Calculated properties

tetragonal SnAs (100) in I4mm, #107 (5.9 Å slab) was studied in WC, where its density of states within about 0.2 eV of the Fermi level equals 0.660 states/eV per atom.